DFT results

[HSE] α-tin monoxide, Ti_i: shortest Ti–O separation, defect charge +2 = 1.90 Å, shortest Ti–O separation, defect charge +1 = 1.90 Å
[binary-encounter-Bethe (BEB) theory on Hartree-Fock orbitals with an ωB97M-V threshold] gaseous GaMe2(CF3), name: dimethyl(trifluoromethyl)gallium (remark: not checked against measurements): maximum total EI cross section = 12.5 Å², E(σ_max) for electron-impact ionization = 94 eV